DFT results

Crystal; Case; Theory; Remark; Mean electron affinity χ of the two faces, referenced to the bulk conduction band minimum [eV]
m-HfO₂ (110) slab in vacuum (P21/c, 8 cation layers); surface oxygen replaced by fluorine (2 F per O), 3 O exchanged per side per 38 Å²; one-shot HSE06 on r2SCAN+rVV10 orbitals and geometries; "not checked against measurements; the k-mesh can miss a band edge"; 4.91
a free-standing (101) film of 5 cation layers cut from tetragonal (P42/nmc) ZrO2; indexed on a 3.6 × 3.6 × 5.2 Å cell, with 1 × (O replaced by 2 Cl) on each face per 45 Å² cell; r2SCAN+rVV10; "not checked against measurements; the k-mesh can miss a band edge"; 4.10
m-Hf₀.₅Zr₀.₅O₂ (1̄11) slab in vacuum (P21/c, 5 cation layers); layered Hf/Zr ordering, 3 adsorbed H₂O per face, 44 Å² surface cell; one-shot HSE06 on r2SCAN+rVV10 orbitals and geometries; "not checked against measurements; sensitive to the arrangement of H; the k-mesh can miss a band edge"; 1.43
free-standing TiO₂(110) thin film (rutile, P42/mnm, 4 cation layers); 2×1 periodicity, 2 × (oxygen exchanged for NH) on each of the two faces per 38 Å² cell; HSE06 on r2SCAN+rVV10 geometries; "not checked against measurements; sensitive to the arrangement of H; the k-mesh can miss a band edge"; 3.13
β-Ga₂O₃ film (C2/m phase, (001) orientation, free-standing, 6 cation layers); hkl for a 12.2 × 3.0 × 5.8 Å cell, 2×1 in-plane cell, +5 H₂O per face per 37 Å²; one-shot HSE06 on r2SCAN+rVV10 orbitals and geometries; "not checked against measurements; some molecules are loosely bound and turn easily; sensitive to the arrangement of H; the k-mesh can miss a band edge"; 4.96